1. tetragonal Pt2PdNi6 in P4_2/mnm, (100)-oriented surface, 7.7 Å thick: EAM (force field) specific surface energy 2.47 J m⁻²